Co1 Ir3 (Imm2, #44) by PBE → average bond length from Ir to its 12 closest atoms 2.696 Å
PdIrCo3 (P2/m) by PBEsol → average bond length from Ir to its 12 closest atoms 2.603 Å, average bond length from Pd to its 12 closest atoms 2.614 Å